Calculated properties

## bare ruthenium(0001), reaction C2H5S* → C2H5* + S* at a full inhibitor layer of diethyl sulfide (bound by Et2S → C2H5S* + C2H5*; 2.5 per nm²), 1.57 nm² supercell
transition-state theory on optB88-vdW//r²SCAN+rVV10 results
remark: r2SCAN+rVV10 missed its lab check on layers' densities and losses; the loss may only thin the layer; the product can fall back, so it assumes a further step that takes 1 s; the products may lie far above their lowest places; with estimated vibrations
log10(r_net / s⁻¹) per site at 150 °C, competing reactions neglected: 4.7
log10(r_net / s⁻¹) per site at 250 °C, competing reactions neglected: 3.7
log10(r_net / s⁻¹) per site at 350 °C, competing reactions neglected: 3.1
log10(r_net / s⁻¹) per site at 450 °C, competing reactions neglected: 2.6

## pristine (100) surface of TiN, tricarbonyl(cycloheptatriene)molybdenum adsorbed on a full inhibitor layer of pyridine (bound by pyridine → C5H4N* + ½ H2; 4.5 per nm²), 1.78 nm² supercell
transition-state theory on r²SCAN+rVV10 results
remark: not checked against measurements; its electronic state is in doubt; with estimated vibrations
log10(k_des/s⁻¹) for molecular desorption at 150 °C: 12.0

## bare W(110), H2O adsorbed on a full inhibitor layer of butyltrihydroxysilane (bound by Si(nBu)(OH)3 → SiC4H11O3* + ½ H2; 5.4 per nm²), 1.48 nm² cell
RPBE//r²SCAN+rVV10 results
remark: r2SCAN+rVV10 missed its lab check on layers' densities and losses; includes a rearrangement of the surface
ΔE_ads for the molecularly adsorbed state (negative = stable): -0.97 eV

## bare copper(111), reaction SiH2(NEt2)2 → SiH(NEt2)2* + H* (SiH2(NEt2)2 = bis(diethylamino)silane) at a full inhibitor layer of butanethiol (bound by BuSH → C4H9S* + ½ H2; 6.1 per nm²), in-plane cell area 1.48 nm², pressure of the gas 10 Pa
transition-state theory on rev-vdW-DF2//r²SCAN+rVV10 results
remark: not checked against measurements; a surface atom is drawn up, over an unknown barrier; from a constrained structure, not a true saddle; its electronic state is in doubt; with estimated vibrations
log10(k/s⁻¹) from the adsorbed state at 250 °C: -21.1

## a-HfO₂ with an OH site density of 6.7 sites/nm², reaction O-[C3H9Si]* + InMe3 → O-InMe2* + [C3H9Si]Me (InMe3 = trimethylindium) at a full inhibitor layer of (dimethylamino)trimethylsilane (bound by SiMe3(NMe2) + H* → SiC3H9* + C2H7N; 2.5 per nm²), less one molecule per cell,, 1.19 nm² supercell
r²SCAN+rVV10 results
remark: one patch of a glass that a learned potential made
reacting Si···C separation at the transition state: 2.26 Å
reacting In···O separation at the transition state: 2.20 Å
reacting Si···O separation at the transition state: 1.88 Å
reacting In···C separation at the transition state: 2.36 Å

## clean, unfunctionalized surface of amorphous Al₂O₃, reaction Ru(EtCp)2 → Ru(EtCp)* + EtCp* (Ru(EtCp)2 = bis(ethylcyclopentadienyl)ruthenium) at a full inhibitor layer of aniline (bound by aniline → C6H6N* + H*; 2.7 per nm²), less one molecule per cell,, 1.11 nm² supercell
optB88-vdW//r²SCAN+rVV10 results
remark: not checked against measurements; one patch of a glass that a learned potential made
adsorbed-product state energy with respect to the isolated reactants: 1.91 eV

## uncovered TiN(100) compared with amorphous HfO₂ having an OH density of 6.7 nm⁻², initial uptake of (cyclopentadienyl)tris(dimethylamido)zirconium with no inhibitor, partial pressure of the precursor: 10 Pa
transition-state theory on rev-vdW-DF2//r²SCAN+rVV10 (no better than guessing on published processes) results
remark: this method missed its lab check on sticking probabilities; first steps on ideal surfaces, not a film's selectivity; one patch of a glass that a learned potential made; this approach missed its lab check on selectivity; uptake on HfO2 may be too high; uptake on TiN(100) may be too high
lg of the uptake rate on TiN(100) relative to that on HfO₂, at 150 °C: 0.0
lg of the uptake rate on TiN(100) relative to that on HfO₂, at 250 °C: -1.2

## Mo(110) surface covered by half a monolayer of oxygen on triply coordinated sites in a (2×1) pattern, reaction Hf(NMe2)4 → C8H23HfN4* + H* (by C-H scission, on the surface's metal atoms; Hf(NMe2)4 = tetrakis(dimethylamido)hafnium) at a full inhibitor layer of aniline (bound by aniline → C6H6N* + ½ H2; 3.9 per nm²), less one molecule per cell,, 1.82 nm² supercell
r²SCAN+rVV10 results
Bader partial charge on the reacting C atom in the transition-state structure: 0.59 e
Bader partial charge on the reacting H atom in the transition-state structure: -0.30 e

## amorphous Si3N4 with 4.3 NH2 and 4.3 NH per nm², reaction N-H* + Ru(EtCp)(NC4H4) → N-Ru(NC4H4)* + EtCpH (Ru(EtCp)(NC4H4) = (ethylcyclopentadienyl)(pyrrolyl)ruthenium), 1.16 nm² cell, gas at 10 Pa
transition-state theory on ωB97M-V//r²SCAN+rVV10 results
remark: r2SCAN+rVV10 missed its lab check on sticking probabilities; a structure isn't fully relaxed; its edge-sharing tetrahedra may be unusually reactive; one patch of a glass that a learned potential made; the product can fall back, so it assumes a further step that takes 1 s; the slab has a lower form
log10(r_net / s⁻¹) per site at 250 °C, competing reactions neglected: -23.9
log10(r_net / s⁻¹) per site at 350 °C, competing reactions neglected: -19.5
log10(r_net / s⁻¹) per site at 450 °C, competing reactions neglected: -16.2

## hydroxylated rutile SnO₂(110) (4.7 terminal and 4.7 bridging OH per nm²), RuO4 adsorbed, 1.29 nm² supercell
r²SCAN+rVV10 results
remark: sensitive to the slab's thickness
supercell dipole moment change due to adsorption, positive when the positive end points to the vacuum: -0.06 e Å
ZPE correction to the adsorption energy: 0.02 eV
harmonic entropy change of adsorption, ΔS_ads(250 °C, 1 bar): -139 J/(mol K)

## amorphous SiO2 with 4.1 OH per nm², reaction O-H* + Cu(hfac)2 → O-Cu(hfac)* + Hhfac (Cu(hfac)2 = bis(hexafluoroacetylacetonato)copper) at a full inhibitor layer of (dimethylamino)trimethylsilane (bound by SiMe3(NMe2) + H* → SiC3H9* + C2H7N; 2.8 per nm²), 1.45 nm² cell, gas at 10 Pa
transition-state theory on r²SCAN+rVV10 results
remark: not checked against measurements; crowded by its periodic images; one patch of a glass that a learned potential made; the slab has a lower form; with estimated vibrations
log10(r_net / s⁻¹) per site at 150 °C, competing reactions neglected: -17.8
log10(r_net / s⁻¹) per site at 250 °C, competing reactions neglected: -15.0
log10(r_net / s⁻¹) per site at 350 °C, competing reactions neglected: -13.0

## Si₀.₅Ge₀.₅(100)-2×1 surface with one hydrogen atom bonded to each end of every dimer, reaction Si-H* + MoF6 → Si-MoF5* + HF, in-plane cell area 1.22 nm², pressure of the gas 10 Pa
transition-state theory on optB88-vdW//r²SCAN+rVV10 results
remark: r2SCAN+rVV10 missed its lab check on sticking probabilities; a higher saddle may lie on the way; a structure isn't fully relaxed; an electron probably moves on adsorption; one random arrangement of the alloy; with estimated vibrations
log10(r_net / s⁻¹) per site at 150 °C, competing reactions neglected: -5.7
log10(r_net / s⁻¹) per site at 250 °C, competing reactions neglected: -4.3
log10(r_net / s⁻¹) per site at 350 °C, competing reactions neglected: -3.4
log10(r_net / s⁻¹) per site at 450 °C, competing reactions neglected: -2.7